Calculated properties

- Hf2Pt3Pd, (110) thin film, ≈7 Å thick, Pd → Au substitution at the outermost Pd sites: DFT-HSE06 work function 4.39 eV
- orthorhombic SrAgZn2In(100) surface in Imm2, slab thickness = 6.5 Å: DFT-r2SCAN work function 3.42 eV
- cubic Mn2FeGe(110) surface in F-43m, slab thickness = 6.0 Å: DFT-r2SCAN (remark: doubtful) work function 4.13 eV
- monoclinic Ag2GaAl6(100) surface in C2/m, slab thickness = 4.2 Å: DFT-PBEsol work function 4.40 eV
- CaNiIn2, (001) thin film, roughly 8 angstroms thick: DFT (LDA) work function 4.14 eV
- monoclinic Ca2Pt2In(100) surface in C2/c, slab thickness = 9.7 Å: BEEF-vdW work function 3.43 eV
- tetragonal La4YSn3(101) surface in I4/mcm, slab thickness = 11.1 Å: r2SCAN+SOC work function 3.05 eV
- orthorhombic ZrCuSn(010) surface in Pnma, slab thickness = 8.6 Å: optB86b-vdW work function 4.34 eV
- tetragonal IrNi(001) surface in I41/amd, slab thickness = 5.6 Å: DFT (LDA) work function 5.27 eV
- BaCo2N2 in I4/mcm, (101) surface, 10.0 Å film: DFT-HSE06 work function 3.35 eV
- Ag3Ga2 in R-3, (10-11) surface, 12.0 Å film: DFT-HSE06 work function 4.32 eV
- orthorhombic PdIrTe3(010) surface in Cmc21, slab thickness = 10.4 Å: BEEF-vdW work function 5.08 eV
- tetragonal Ta3WMo2(110) surface in P4/mmm, slab thickness = 9.0 Å: DFT-HSE06 work function 4.81 eV
- orthorhombic Sc3NiCu2(010) surface in Cmmm, slab thickness = 13.4 Å: mBEEF work function 3.50 eV
- hexagonal Mg3La3Ir2Au(10-10) surface in P-62m, slab thickness = 6.5 Å: DFT-HSE06 work function 2.67 eV
- tetragonal VRh2Ga(100) surface in I4/mmm, slab thickness = 7.8 Å: DFT-PBEsol work function 4.71 eV